{"compound": "am-InGaZnO4", "system": "O atom (bonded to 1 In and 3 Zn; 2.32 Å from the defect) at an O vacancy holding one H (charge -1; as H on metal; the missing O was bonded to 1 In and 3 Zn; nearest metals In at 1.4 Å, Zn at 2.2 Å, Zn at 2.4 Å, Zn at 3.0 Å and In at 3.2 Å)", "method": "HSE06 on r2SCAN geometries", "remark": "such values missed their lab check; a learned potential made the glass; metals trap two of the electrons, and in HSE06 such forms are almost never as stable as charge +1; includes a lasting rearrangement of the glass", "quadrupole coupling C_Q of ¹⁷O [MHz]": -2.69}
{"compound": "dissociation of adsorbed Co(CH3C(O)CHC(CH2)O) into Co* and CH3C(O)CHC(CH2)O* on Co(0001)", "method": "harmonic transition-state theory on rev-vdW-DF2", "remark": "this method missed its lab check on barriers", "log10 of the forward rate constant in s⁻¹ (200 °C)": 4.9, "log10 of the forward rate constant in s⁻¹ (300 °C)": 6.2, "log10 of the forward rate constant in s⁻¹ (400 °C)": 7.1, "log10 of the backward rate constant in s⁻¹ (300 °C, per site at unit coverages)": 9.8}
{"compound": "the reaction CH2CN* → CHCN* + H* on Si-terminated NiSi2(111)", "method": "RPBE//rev-vdW-DF2", "remark": "not checked against measurements", "reaction energy (each species adsorbed separately) [eV]": 0.39}
{"compound": "amorphous oxide with a metal composition of In:Ga:Zn = 1:1:2", "system": "O atom (bonded to 1 In, 1 Ga and 2 Zn at 1.95 to 2.48 Å), no defects, quench #6", "method": "r2SCAN with semicore states", "remark": "such values missed their lab check; a learned potential made the glass", "quadrupole coupling C_Q of ¹⁷O [MHz]": -4.05}
{"compound": "bare Si(100), with buckled dimers (p(2×2))", "system": "surface Si atom (bonded to 3 Si, and to I of the adsorbate; 0.5 Å below the adsorbate-free surface's top heavy atom; one of 3 alike) beside reacted TiI4 (split into I3Ti (on Si) and I (on Si)), coverage 0.85 per nm²", "method": "r2SCAN ΔSCF on r2SCAN+rVV10 geometries", "remark": "its lab check passed, but had no case like this; other products may be lower", "core-level Si 2p3/2 binding energy (from the vacuum level of the adsorbate-free surface, calibrated to one measured line) [eV]": 105.00, "core-level Si 2p3/2 binding-energy shift (relative to the substrate's own line) [eV]": 0.76, "initial-state part of the Si 2p3/2 shift (relative to the substrate's own line) [eV]": 0.80, "final-state (screening) part of the Si 2p3/2 shift (relative to the substrate's own line) [eV]": -0.04}
{"compound": "H2PO4⁻-mediated Al–O bond cleavage in the Al(OH)2(H2O)-OSi(OH)3 cluster model of aluminum silicate in aqueous solution", "system": "3 additional explicit H₂O, etchant at 1 mol L⁻¹, path starting with binding of the new group at the metal center", "method": "ωB97M-V/C-PCM//B3LYP-D4", "remark": "this method missed its lab check; in ωB97M-V/SMD it lies below a neighboring minimum, so is no barrier from that side; includes the metal's uptake of water; the metal may hold too few waters; forms with a further bridge, which can be much lower, were left out", "Gibbs energy of the second transition state relative to the separated reactants (H transfer, 25 °C) [kJ/mol]": -36.5}
{"compound": "the reaction SiClCH3* → SiCH3* + Cl* on Mo(110)", "method": "RPBE//rev-vdW-DF2", "remark": "not checked against measurements", "reaction energy (each species adsorbed separately) [eV]": -1.55}
{"compound": "amorphous oxide with a metal composition of In:Ga:Zn = 10:1:1", "system": "O atom (bonded to 3 In; 3.18 Å from the defect) at an O vacancy holding one H (charge -1; as H on metal; the missing O was bonded to 3 In and 1 Zn; nearest metals In at 1.7 Å, In at 2.0 Å, In at 2.3 Å, In at 3.5 Å and In at 3.9 Å)", "method": "HSE06 on r2SCAN geometries", "remark": "such values missed their lab check; a learned potential made the glass; it may ionize in a larger cell; metals trap two of the electrons, and in HSE06 such forms are almost never as stable as charge +1", "quadrupole coupling C_Q of ¹⁷O [MHz]": 5.54}
{"compound": "gaseous AlCl2(dmp)", "system": "name: dichloro(3-dimethylaminopropyl)aluminium", "method": "ωB97X-D3(BJ)", "Hirshfeld charge on the Al atom [e]": 0.40, "Hirshfeld charge on each Cl atom [e]": -0.27, "Hirshfeld charge on the 3-dimethylaminopropyl ligand [e]": 0.13}
{"compound": "sinoite (Si2ON2)", "system": "Cr-for-Si substitution", "method": "HSE", "remark": "a further charge may be stable; this method missed its lab check", "highest stable charge [e]": 1}
{"compound": "otherwise Cl-covered Si(001)-(2×1) with SB steps (rebonded)", "system": "reaction Br* + H* → HBr(g) (recombinative desorption) at two neighbouring rebonded atoms at a step's foot (Si-Br and Ge-H), 4.73 nm² simulation cell", "method": "r2SCAN+rVV10", "remark": "the saddle may be that of another motion", "Br-H distance at the transition state (a bond that the reaction forms) [Å]": 1.43, "Ge-H distance at the transition state (a bond that the reaction breaks) [Å]": 3.70, "Si-Br distance at the transition state (a bond that the reaction breaks) [Å]": 2.64, "lower bound on the transition state's imaginary frequency [cm-1]": 257}
{"compound": "clean (0001) surface of ruthenium", "system": "reaction Hf(OtBu)4 → Hf(OtBu)3* + OtBu* (Hf(OtBu)4 = tetrakis(tert-butoxo)hafnium) at a full inhibitor layer of pyridine (bound by pyridine → pyridine*; 2.5 per nm²), less one molecule per cell,, 1.57 nm² periodic slab model", "method": "r2SCAN+rVV10", "remark": "not checked against measurements", "reaction energy (from the separated reactants to the adsorbed products) [eV]": -0.95}
{"compound": "amorphous In-Ga-Zn oxide (In:Ga:Zn = 5:1:3)", "system": "O atom (bonded to 3 In and 1 Zn; 3.47 Å from the defect) at interstitial H (charge -1; as H on metal; nearest metals In at 2.0 Å, In at 2.1 Å, In at 2.3 Å, Zn at 2.8 Å and Ga at 3.4 Å)", "method": "LAK on r2SCAN geometries", "remark": "such values missed their lab check; a learned potential made the glass; usually not the lowest form at this charge", "quadrupole coupling C_Q of ¹⁷O [MHz]": 2.00}
{"compound": "coherently strained Fe on W(100)", "system": "2 atomic layers thick", "method": "r2SCAN+rVV10", "remark": "the slab's magnetism may be an artefact", "work function [eV]": 3.54, "shortest distance from the first layer to substrate W [Å]": 2.67, "Bader charge per atom of the first layer [e]": -0.14, "magnitude of the top layer's Hirshfeld spin moment per atom [μB]": 3.17, "top layer's d-band centre relative to the Fermi level [eV]": -1.47}
{"compound": "OH-functionalized amorphous SiO2 at 4.1 OH/nm²", "system": "etch step (*O)3SiF + H2O(g) + H2O(g) → (*O)2SiF(OH) + *OH + H2O(g) (H2O breaking the Si-O back bond, with a second H2O as the proton's relay), fourfold-coordinated Si, initially 1.58 Å from F and 1.60/1.61/1.63 Å from its O neighbors, 1.61 Å bond dissociates, 1.45 nm² simulation cell", "method": "transition-state theory on HSE06-D3(BJ)//r2SCAN+rVV10", "remark": "r2SCAN+rVV10 missed its lab check on barriers; a higher saddle may lie on the way; one patch of a glass that a learned potential made; one site of one small amorphous model; other bonds change too; the reference surface relaxed to a lower form; the surface is metastable, as it has a lower form", "log10 of the rate constant of crossing the barrier in s⁻¹ (from the adsorbed state, 25 °C)": -4.3, "log10 of the rate constant of crossing the barrier in s⁻¹ (from the adsorbed state, 250 °C)": 1.6, "log10 of the rate constant of crossing the barrier in s⁻¹ (from the adsorbed state, 600 °C)": 4.5}
{"compound": "amorphous oxide with a metal composition of In:Ga:Zn = 2:1:1", "system": "O atom (bonded to 1 In and 2 Ga; 2.84 Å from the defect) at interstitial H (charge -1; as a hydroxyl; nearest metals Ga at 2.4 Å, In at 2.7 Å, In at 2.7 Å, In at 2.8 Å and In at 2.8 Å)", "method": "r²SCAN", "remark": "such values missed their lab check; a learned potential made the glass; metals trap two of the electrons, and in HSE06 such forms are almost never as stable as charge +1", "quadrupole coupling C_Q of ¹⁷O [MHz]": 3.45, "field-gradient asymmetry η": 0.52}
{"compound": "MoF6 adsorbed on amorphous HfO2 with 6.7 OH per nm²", "system": "coverage 0.84 per nm², intact", "method": "RPA+rSE@PBEsol//r2SCAN+rVV10", "remark": "not checked against measurements; partly dissociated, with a bond stretched by over 18%; one small patch, and a learned potential made the glass; a bond of the surface opens", "adsorption energy (negative if bound) [eV]": -1.78}
{"compound": "cubic diamond (C)", "system": "interstitial N, charge 0, spin 1/2, about C2v symmetry, nucleus: C with 4 C at 1.50 to 1.55 Å, 3.54 Å from the atom with the most spin, mean of 4 alike", "method": "r2SCAN on HSE06 geometries", "remark": "in a test radical the isotropic part was over 25% off the all-electron value", "isotropic ¹³C hyperfine coupling a [MHz]": 10.6, "axial ¹³C hyperfine coupling b (A∥ = a + 2b) [MHz]": 1.26}
{"compound": "CH2CO adsorbed on Ir(111) with a precoverage of 7.8 CO nm⁻²", "system": "periodic surface cell of 1.03 square nanometres", "method": "rev-vdW-DF2", "remark": "the layer rearranges into a higher form than its reference, and a lower one may exist", "net Bader charge on the adsorbate [e]": -0.22, "work function change on adsorption [eV]": 0.01, "highest harmonic wavenumber of the adsorbate [cm-1]": 3021}
{"compound": "an O vacancy with added S near the interface of amorphous Al2O3 on amorphous InGaZnO4", "system": "0.6 Å into the amorphous Al2O3 from interface 1", "method": "TASK", "remark": "one site in one model; a metastable level in HSE06; includes a wider rearrangement of the stack; the same calculation in HSE06 missed its lab check", "transition level above valence band of amorphous InGaZnO4 (+2/+1) [eV]": 1.42, "transition level above valence band of amorphous InGaZnO4 (+1/0) [eV]": 0.48}
{"compound": "organosilicate glass (SiCOH) with 25% of the bridging O atoms replaced by CH2 (Si32C16O48H32 supercell)", "system": "reaction Si-C + HF → Si-F + H-C of one molecule with one Si-C bond, minimum over the sampled bonds of this type", "method": "PBE0-D3(BJ) on r2SCAN+rVV10 geometries", "remark": "the same calculation in r2SCAN+rVV10 missed its lab check on reaction energies; the glass is a bond-switching model", "reaction energy (from the free gas and the empty glass, negative if favourable) [eV]": -1.61}
{"compound": "amorphous InGaO_x (In/Ga = 1/1)", "system": "O atom (bonded to 4 In at 2.10 to 2.25 Å), no defects, quench #1", "method": "LAK on r2SCAN geometries", "remark": "such values missed their lab check; a learned potential made the glass", "quadrupole coupling C_Q of ¹⁷O [MHz]": -1.82}
{"compound": "amorphous InZnO_x (In/Zn = 1/2)", "system": "Zn atom (bonded to 4 O; 3.60 Å from the defect) at an O vacancy holding two H (charge 0; as two H on metals; the missing O was bonded to 4 In; nearest metals In at 2.3 Å, In at 2.6 Å, In at 2.6 Å, In at 2.8 Å and Zn at 3.0 Å)", "method": "r²SCAN", "remark": "not checked against measurements; a learned potential made the glass; with the core hole its sign may differ", "initial-state Zn 1s binding-energy shift (relative to its element's mean in the defect-free film) [eV]": 0.28, "initial-state Zn 1s binding-energy shift (relative to the same atom without the defect) [eV]": 0.01}
{"compound": "amorphous InGaO_x (In/Ga = 3/1)", "system": "In atom (bonded to 6 O; 3.81 Å from the defect) at an O vacancy holding one H (charge +1; as H on metal; the missing O was bonded to 3 In and 1 Ga; nearest metals Ga at 1.7 Å, In at 2.2 Å, In at 2.5 Å, Ga at 3.3 Å and In at 3.4 Å)", "method": "r²SCAN", "remark": "such values missed their lab check, which had only other elements; a learned potential made the glass", "quadrupole coupling C_Q of ¹¹⁵In [MHz]": -161, "field-gradient asymmetry η": 0.33}